DFT results

An N atom (bonded to 3 O) of gaseous nitric acid (HNO3) (free molecule) was studied in all-electron r²SCAN ΔSCF on r²SCAN+rVV10 geometries, where its core-level N 1s binding-energy shift (relative to N bonded to 3 H in gaseous NH3) equals 8.83 eV. Within hybrid DFT (HSE06), an O vacancy with added H and NH2 near the interface of SiO2 on Si(001) (model 2) (at a depth of 0.8 Å in the Si from interface 1) (remark: one site in one model; a metastable level; a lower structure may be missing; this method missed its lab check) is found to have a transition level above valence band of Si (+2/+1) of 0.27 eV and a transition level above valence band of Si (+1/0) of 0.18 eV. the reaction NiCl2* → NiCl* + Cl* on Ni/Si-terminated NiSi(111) precovered with 6.9 Cl per nm² (simulation cell of 1.16 nm² in the surface plane) was studied in harmonic transition-state theory on optB88-vdW//rev-vdW-DF2 (remark: the same calculation in rev-vdW-DF2 missed its lab check on clean surfaces' barriers; the layer rearranges into a higher form than its reference, and a lower one may exist; the saddle has no imaginary mode on a rigid slab), where its log10 of the forward rate constant in s⁻¹ (200 °C) equals 6.9, its log10 of the forward rate constant in s⁻¹ (300 °C) equals 7.9, its log10 of the forward rate constant in s⁻¹ (400 °C) equals 8.6 and its log10 of the backward rate constant in s⁻¹ (300 °C, per site at unit coverages) equals 2.6. Within RPBE ΔSCF on r²SCAN+rVV10 geometries, a C atom (bonded to 3 H and C, and to Ru of the surface) of intact adsorbed W(NtBu)2(NMe2)2 on clean Ru(0001) surface (coverage 0.63 × 10¹⁴ cm⁻²) (remark: its lab check passed, but had no case like this; partly dissociated, with a bond stretched by over 18%; at best metastable, as a reacted form is lower) is found to have a core-level C 1s binding energy (from the Fermi level, calibrated to one measured line) of 284.35 eV. A Ga atom (bonded to 4 O; 2.42 Å from the defect) at interstitial H (charge -1; as a hydroxyl; nearest metals Ga at 2.4 Å, Ga at 2.4 Å, Ga at 2.5 Å, Ga at 3.0 Å and Ga at 3.2 Å) in a-Ga2O3 was studied in DFT (r2SCAN) (remark: not checked against measurements; a learned potential made the glass; metals trap two of the electrons; without the cell's charged background, about 0.2 eV higher per unit of positive charge; with the core hole its sign may differ), where its initial-state Ga 1s binding-energy shift (relative to its element's mean in the defect-free film) equals -0.32 eV and its initial-state Ga 1s binding-energy shift (relative to the same atom without the defect) equals -0.20 eV. Within transition-state theory with Eckart tunneling on r²SCAN-D4//ωB97X-D3(BJ), the protolysis of Pt(MeCp)Me3 with PH3 in the gas phase, yielding Pt(CH3)3(PH2) + MeCpH (MeCpH: 1-methylcyclopentadiene) (remark: the same calculation in ωB97M-V missed its lab check on rates) is found to have a log10 of the rate constant in cm³ molecule⁻¹ s⁻¹ (100 °C, high-pressure limit) of -22.5, a log10 of the rate constant in cm³ molecule⁻¹ s⁻¹ (200 °C, high-pressure limit) of -20.3, a log10 of the rate constant in cm³ molecule⁻¹ s⁻¹ (300 °C, high-pressure limit) of -19.1 and a log10 of the rate constant in cm³ molecule⁻¹ s⁻¹ (400 °C, high-pressure limit) of -18.2. A Ti-for-Hf substitution neighboring a F-for-O substitution in HfSiO4 (space group I41/amd, #141) (charge -1, Cs symmetry, local vibrational mode: the only one, mainly a stretch of Si-F, in a phonon gap) was studied in HSE06 at r²SCAN's lattice (remark: its lab check passed, but had no case like this), where its harmonic wavenumber equals 760 cm-1. Within hybrid DFT (HSE06), a Ni-for-Al substitution in luzonite Ga0.75Al0.25As (ordered alloy) (remark: less sure for a partly filled d or f shell; a charge may not be stable; this method missed its lab check) is found to have a transition level above valence band (-1/-2) of 1.42 eV and a transition level below conduction band (-1/-2) of 0.25 eV. Al6Re (space group Cmcm, #63) (0.2 atomic percent excess rhenium) was studied in PBEsol + dilute-defect thermodynamics (remark: the same calculation in r2SCAN missed its lab check on diffusion in compounds; a lower path may exist; may not be converged with the cell's size), where its effective activation energy at 300 °C of diffusion by the Re vacancy, formation plus migration (along a) equals 6.83 eV. Within PBEsol on rescaled r²SCAN geometries, a free-standing 1.16 nm thick (110) film of Ta2Si (space group I4/mcm) (11 atomic layers, both faces Ta-terminated and cut 0.75 Å above the next Si layer, 300 K, current along [1-1-1]) (remark: not checked against measurements) is found to have a ballistic conductance per width (Fermi level shifted by -0.2 eV) of 8.15 G₀/nm, a ballistic conductance per width (Fermi level shifted by -0.1 eV) of 9.78 G₀/nm, a ballistic conductance per width (Fermi level shifted by +0.1 eV) of 8.16 G₀/nm and a ballistic conductance per width (Fermi level shifted by +0.2 eV) of 7.74 G₀/nm. Within hybrid DFT (HSE06), an interstitial O atom neighboring a Si antisite on the C site in 4H-SiC (space group P63mc, #186) (quasi-cubic C site, spin moment 1 μB in charge state +1 and 0 μB in charge state 0) (remark: one charge is never the lowest (negative U); such values missed their lab check) is found to have a relaxation energy (charge +1, from the geometry of charge 0) of 0.67 eV, a Huang Rhys factor (charge +1, from the geometry of charge 0) of 19, an effective phonon energy (charge +1, along the +1/0 configuration coordinate) of 32 meV, a relaxation energy (charge 0, from the geometry of charge +1) of 0.88 eV, a Huang Rhys factor (charge 0, from the geometry of charge +1) of 20 and an effective phonon energy (charge 0, along the +1/0 configuration coordinate) of 41 meV. The band of the antisymmetric C-H stretch of CH3 bonded to N (4 modes per cell) at the reacting site after the step SiMe3(NMe2) → SiMe3* + NMe2* on clean Au(111) surface (lateral cell size 1.2 nm²) was studied in rev-vdW-DF2 (remark: the real surface's full reconstruction is left out; the product may have lower forms), where its mean length of the stretching bonds equals 1.108 Å. substitutional N on an O site with added H near the amorphous Al2O3/amorphous In3GaZn2O8 interface (0.1 Å from interface 1 on the amorphous In3GaZn2O8 side) was studied in DFT (r2SCAN) (remark: one site in one model; includes a wider rearrangement of the stack; an unsure charge correction; its depth differs with its charge; the passivant doesn't stay bonded at the defect; not checked against measurements), where its passivation reaction energy (negative if exothermic) exchanging atoms with H2 molecules (Fermi level at mid-gap of amorphous In3GaZn2O8) equals -1.23 eV. Within rev-vdW-DF2, gaseous BNH3F3 (from the crystal with space group Pbca, 8 formula units per primitive cell) is found to have a dipole moment of 6.18 D, a lowest harmonic wavenumber of 132 cm-1, a mean B-F bond length of 1.387 Å and a mean B-N bond length of 1.677 Å. Within HSE06 ΔSCF on r²SCAN+rVV10 geometries, a C atom (bonded to 3 H and C; one of 3 alike) of intact adsorbed GaEt3 on clean GaAs(110) (coverage 0.74 × 10¹⁴ cm⁻²) (remark: not checked against measurements; at best metastable, as a reacted form is lower) is found to have a core-level C 1s binding-energy shift (relative to C bonded to 3 H and C in gaseous GaEt3) of -1.24 eV. Within r²SCAN+rVV10, a top La atom (originally bonded to 8 Cl) carrying 2 C2H5 (the surface has 2 Cl fewer) on (10-10)-oriented LaCl3 surface (lateral cell area of 1.96 nm²) is found to have a Bader charge of the La atom of 2.08 e, a total Bader charge of the ligands of -1.12 e, an outward displacement of the La atom of -0.11 Å, a length of the La atom's shortest bond to the surface of 2.90 Å and a number of the La atom's remaining bonds to the surface of 6.